transition-state theory on optB88-vdW//r2SCAN+rVV10 gives RuO4 adsorbed on a full inhibitor layer of butyl(dimethylamino)dimethylsilane (bound by SiMe2(nBu)(NMe2) → SiC8H20N* + ½ H2; 1.3 per nm²), less one molecule per cell, on bare Cu(111) (1.48 nm² cell) (remark: not checked against measurements; a better pose may have been missed; with estimated vibrations) a Arrhenius activation energy of molecular desorption (250 °C) of 2.94 eV, a log10 of the rate constant of molecular desorption in s⁻¹ (150 °C) of -18.0, a log10 of the rate constant of molecular desorption in s⁻¹ (250 °C) of -11.3 and a log10 of the rate constant of molecular desorption in s⁻¹ (350 °C) of -6.8.

transition-state theory on rev-vdW-DF2//r2SCAN+rVV10 (no better than guessing on published processes) gives the initial uptake of RuO4 with no inhibitor on bare Ru(0001) versus chlorinated monoclinic HfO2(-111), with 2.3 terminal Cl and 6.9 bridging Cl per nm² (under 10 Pa of precursor) (remark: this method missed its lab check on sticking probabilities; first steps on ideal surfaces, not a film's selectivity; the limits are for a further step that takes 1 s or no time; this approach missed its lab check on selectivity; uptake on Ru(0001) may be too high) a lower limit of log10 of the uptake rate on Ru(0001) over that on chlorinated HfO2 (150 °C) of 15.5, a lower limit of log10 of the uptake rate on Ru(0001) over that on chlorinated HfO2 (250 °C) of 13.3, a lower limit of log10 of the uptake rate on Ru(0001) over that on chlorinated HfO2 (350 °C) of 11.8, a upper limit of log10 of the uptake rate on Ru(0001) over that on chlorinated HfO2 (150 °C) of 25.1, a upper limit of log10 of the uptake rate on Ru(0001) over that on chlorinated HfO2 (250 °C) of 23.4 and a upper limit of log10 of the uptake rate on Ru(0001) over that on chlorinated HfO2 (350 °C) of 22.2.

HSE06-D3(BJ)//r2SCAN+rVV10 gives H2 adsorbed on amorphous SiO2 with 4.1 OH per square nanometre, following O-H* + WCl5 → O-WCl4* + HCl (1.45 nm² surface unit cell) (remark: not checked against measurements; one patch of a glass that a learned potential made; the precursor's own reaction is doubtful; the slab has a lower form) a molecular adsorption energy (negative if bound) of -0.08 eV.

r2SCAN+rVV10 gives the reaction Hf(NMe2)4 → C8H23HfN4* + H* (by C-H scission; Hf(NMe2)4 = tetrakis(dimethylamido)hafnium) at a full inhibitor layer of butanethiol (bound by BuSH → C4H9S* + H*; 2.5 per nm²) on clean TiC (100) facet (1.21 nm² surface unit cell) (remark: not checked against measurements; an unconfirmed saddle) a transition-state energy (relative to the separated reactants) of 0.18 eV, an activation barrier (from the adsorbed state) of 1.09 eV and a shift of the transition-state energy by the inhibitor (inhibited less uninhibited surface, each at its best site) of 1.66 eV.